Simulation summary

compound	system	theory	remark	result
clean (10-10) facet of wurtzite-phase ZnO	reaction ZnEt2 → ZnEt* + Et* (dissociative adsorption), cell cross-section 1.34 nm² parallel to the surface	r2SCAN+rVV10	-	formed Zn-O bond length in the final state (FS) 2.14 Å; formed C-Zn bond length in the final state (FS) 2.00 Å
α-cristobalite SiO2(101) with 4.9 single silanols per nm²	reaction Ge-O-H* + ZnEt2 → Ge-O-ZnEt* + C2H6 (next cycle's ligand exchange; following O-H* + GeCl4 → O-GeCl3* + HCl and then O-GeCl3* + H2O → O-GeCl2(OH)* + HCl and then O-GeCl2(OH)* + H2O → O-GeCl(OH)2* + HCl and then O-GeCl(OH)2* + H2O → O-Ge(OH)3* + HCl; the grafted Ge is bonded to one O of the surface), 1.63 nm² cell	r2SCAN+rVV10	other bonds change too	equilibrium length of the product's newly created Zn-O bond 2.18 Å